When the etch step (*Ge)2(*GeH)Ge• + CHF3(g) → (*Ge)2(*GeH)GeF + CHF2(g) (the dangling bond taking F from CHF3) on H-terminated Ge(100)-(2×1) (one H per dimer atom) (supercell cross-section 1.28 nm²) is calculated with HSE06-D3(BJ)//r2SCAN+rVV10 with a ωB97M-V cluster correction (remark: not checked against measurements), the adsorption energy before reaction (negative if bound) is -0.17 eV, the reaction energy (from the separated reactants to the separated products) is 0.72 eV, the reaction energy (from the separated reactants to the adsorbed products, before desorption) is 0.53 eV and the desorption energy of the gaseous product is 0.19 eV.

We ran RPBE//r2SCAN+rVV10 on the reaction GaCl3(g) → GaCl2* + Cl* (dissociative adsorption; GaCl2 goes to the P atom and Cl to the Ga atom) at two bonded surface atoms (bare Ga and bare P) on clean GaP(110) (1.25 nm² cell) (remark: not checked against measurements) and found that its adsorption energy before reaction (negative if bound) is -1.13 eV and its reaction energy (from the separated reactants to the product) is -0.44 eV.

When the reaction AsH2C(CH3)3(g) → AsHC(CH3)3* + H* (dissociative adsorption; AsHC(CH3)3 goes to the In atom and H to the Sb atom) at two bonded surface atoms (bare In and bare Sb) on clean InSb(110) surface (periodic surface cell, 1.80 nm²) is calculated with rev-vdW-DF2//r2SCAN+rVV10 (remark: not checked against measurements), the adsorption energy before reaction (negative if bound) is -0.72 eV and the reaction energy (from the separated reactants to the product) is -0.45 eV.

When the etch step SOCl2(g) → Cl (on 1 Ge) + SOCl (on 1 Ge and 1 O) (SOCl2 breaking its S-Cl bond) on bare rutile GeO2(110) slab (supercell cross-section 1.07 nm²) is calculated with HSE06-D3(BJ)//r2SCAN+rVV10 (remark: not checked against measurements; sensitive to the slab's thickness), the adsorption energy before reaction (negative if bound) is -1.08 eV and the reaction energy (from the separated reactants to the product) is -1.73 eV.

When the etch step F2(g) → F (on a further Si) + F (on the site's neighbour Si and the site's own Si), with the surface's Si-Si (the named bond) parted (the first reaction of F2 near the Si-Si back bond of (*Si)2(*SiF)SiF; biaxially strained by -2%) on F-terminated Si(100)-(2×1) (one F per dimer atom) (supercell cross-section 1.14 nm²) is calculated with RPBE//r2SCAN+rVV10 (remark: not checked against measurements), the adsorption energy before reaction (negative if bound) is 0.23 eV and the reaction energy (from the separated reactants to the product) is -4.73 eV.

When the ligand transfer F* + HCOOH → HCOO* + HF, which hands HCOO to a top Zn atom (originally bonded to 5 F) on ZnF2(110) (1.65 nm² cell) is calculated with rev-vdW-DF2//r2SCAN+rVV10 (remark: not checked against measurements), the adsorption energy before reaction (negative if bound) is -1.22 eV, the reaction energy (from the separated reactants to the adsorbed products, before desorption) is -0.67 eV and the reaction energy (from the separated reactants to the separated products, in the surface's lowest form found) is -0.49 eV.

We ran rev-vdW-DF2//r2SCAN+rVV10 on the reaction TiCl4 → TiCl3* + Cl* (dissociative adsorption) on bare monoclinic WO3(001) (1.08 nm² cell) (remark: not checked against measurements) and found that its adsorption energy before reaction (negative if bound) is -0.83 eV, its reaction energy (from the separated reactants to the product) is -0.53 eV and its reaction energy (from the separated reactants to the product, at the best site found) is -0.51 eV.

When the reaction O-Sn(tBu)(NMe2)2* + H2O → O-Sn(tBu)(NMe2)(OH)* + HNMe2 (co-reactant's ligand exchange; following O-H* + Sn(tBu)(NMe2)3 → O-Sn(tBu)(NMe2)2* + HNMe2; the grafted Sn is bonded to one O of the surface) on α-cristobalite SiO2(101) with 4.9 single silanols per nm² (1.63 nm² cell) is calculated with HSE06-D3(BJ)//r2SCAN+rVV10 with a CCSD(T) cluster correction (remark: not checked against measurements), the adsorption energy before reaction (negative if bound) is -0.67 eV, the reaction energy (from the separated reactants to the separated products) is 0.00 eV, the reaction energy (from the separated reactants to the adsorbed products, before desorption) is -0.58 eV and the desorption energy of the gaseous product is 0.58 eV.

We ran HSE06-D3(BJ)//r2SCAN+rVV10 on the reaction O-AlMe2* + H2O → O-AlMe(OH)* + CH4 (co-reactant's ligand exchange; following O-H* + AlMe3 → O-AlMe2* + CH4; the grafted Al is bonded to one O and one OH of the surface) on hydroxylated hexagonal La2O3(0001) with a surface OH concentration of 10.0 × 10¹⁴ cm⁻² (periodic surface cell, 1.20 nm²) (remark: not checked against measurements) and found that its adsorption energy before reaction (negative if bound) is -1.03 eV, its reaction energy (from the separated reactants to the separated products) is -1.54 eV, its reaction energy (from the separated reactants to the separated products, at the best site found) is -1.82 eV, its reaction energy (from the separated reactants to the adsorbed products, before desorption) is -1.74 eV and its desorption energy of the gaseous product is 0.20 eV.

When the etch step (*C)3Si• + CHF3(g) → (*C)3SiF + CHF2(g) (the dangling bond taking F from CHF3) on 4H-SiC(0001):H (1 H per top Si) (supercell cross-section 0.98 nm²) is calculated with HSE06-D3(BJ)//r2SCAN+rVV10 (remark: not checked against measurements; on the hexagonally stacked one of this polytype's two terraces), the adsorption energy before reaction (negative if bound) is -0.14 eV, the reaction energy (from the separated reactants to the separated products) is -1.10 eV, the reaction energy (from the separated reactants to the adsorbed products, before desorption) is -1.24 eV and the desorption energy of the gaseous product is 0.14 eV.

We ran r2SCAN+rVV10 on the ligand transfer F* + SiFCl3 → Cl* + SiF2Cl2, which hands Cl to a top La atom (originally bonded to 9 F) on (0001) LaF3 surface (1.33 nm^2 surface supercell) (remark: not checked against measurements; other bonds change too) and found that its adsorption energy before reaction (negative if bound) is -0.78 eV, its reaction energy (from the separated reactants to the separated products) is -0.71 eV, its reaction energy (from the separated reactants to the adsorbed products, before desorption) is -1.19 eV and its desorption energy of the gaseous product is 0.48 eV.

We ran HSE06-D3(BJ)//r2SCAN+rVV10 on the ligand transfer F* + AlH(CH3)2 → H* + AlF(CH3)2, which hands H to a top Al atom (originally bonded to 5 F) on α-AlF3(01-12) at its fivefold site (1.92 nm² cell) (remark: not checked against measurements) and found that its adsorption energy before reaction (negative if bound) is -2.47 eV, its reaction energy (from the separated reactants to the separated products) is 0.32 eV, its reaction energy (from the separated reactants to the adsorbed products, before desorption) is -2.10 eV and its desorption energy of the gaseous product is 2.42 eV.